According to r2SCAN, As3 Cs1 O8 (space group C2/c) has a closest As–O contact distance of 1.69 Å and a closest Cs–O contact distance of 3.10 Å.